wurtzite indium(III) antimonide, +2.4% [1-100] uniaxial strain, lateral dimensions fixed
functional: PET-OMat-S (machine-learned potential)
strain energy per atom: 4.241 meV per atom
uniaxial stress (tension positive): 1.495 GPa